Calculated properties

We ran HSE06 on r²SCAN geometries on an O atom (bonded to 2 In and 1 Zn; 3.91 Å from the defect) at interstitial H (charge +1; as a hydroxyl; nearest metals Zn at 2.4 Å, In at 2.6 Å, In at 2.7 Å, Zn at 2.9 Å and Zn at 3.0 Å) in a-In–Ga–Zn–O with cation ratio In:Ga:Zn = 1:1:2 (remark: such values missed their lab check; a learned potential made the glass) and found that its electric quadrupole coupling constant C_Q of the O-17 nucleus is 3.67 MHz.
We ran HISS on an As vacancy near the pseudomorphic In0.5Al0.5As/In0.5Ga0.5As(001) interface (2.2 Å into the In0.5Al0.5As from interface 1, at a site bonded to 2 Al + 2 In, Fermi level at the VBM of In0.5Ga0.5As, against grey As) (remark: one site in one model; includes a wider rearrangement of the stack; not checked against measurements) and found that its defect formation energy in charge state -2 is 6.34 eV.